Formula & Space group & System & Theory & Result \\
\hline
Lu6(BO3)4(CO3)2(C2O4) & P21/c & gap: HSE06, wavelength: 420, thickness: 500 & r2SCAN with independent particles and HSE06's gap & absorption coefficient at 420 nm 0.00 per μm; photovoltaic efficiency limit for an absorber thickness of 500 nm 0.0 %; high-frequency dielectric constant ε∞ in the independent-particle approximation 2.90; reciprocal dispersive power 61.0 \\
NbOCl₂ & Fddd, No. 70 & gap: HSE06, wavelength: 420, thickness: 500 & r2SCAN+rVV10 with independent particles and HSE06's gap & absorption coefficient at 420 nm 0.26 per μm; photovoltaic efficiency limit for an absorber thickness of 500 nm 11.5 %; high-frequency dielectric constant ε∞ in the independent-particle approximation 4.82 \\